Calculated properties

Formula	Case	Theory	Remark	Segregation energy relative to a substitutional site in bulk Cu (negative = favorable segregation) [eV]
Ge at the Σ5 (001) twist GB in fcc Cu	substitutional at the most compressed Cu site, one solute per 0.64 nm²	r2SCAN meta-GGA	this method missed its lab check	0.04